heavily Pb-doped ZnO (P6₃mc) at a doping level of 5.9×10²⁰ cm⁻³ (1.39% of Zn replaced), periodic charge-neutral doping, pristine r2SCAN lattice constants, SOC not included by DFT-r2SCAN (remark: not checked against measurements) => shift of the valence band edge on doping (aligned at the host's cores) 0.005 eV, spectral weight kept by the valence band edge 97 %, share of the valence band edge on Pb 0.0 %
anatase TiO2 (I41/amd) with Ce on 3.12% of the Ti sites (9.1×10²⁰ cm⁻³), periodic array of neutral dopants, at the undoped r2SCAN lattice, no spin-orbit coupling by LAK on r2SCAN geometries (remark: not checked against measurements) => mean energy of the Ce f level in the conduction band (above the valence band edge) 3.25 eV, bottom of the Ce f level in the conduction band (above the valence band edge) 2.92 eV, top of the Ce f level in the conduction band (above the valence band edge) 3.52 eV, filling of the Ce f level in the conduction band 0.0 %, share on Ce of the Ce f level in the conduction band 75 %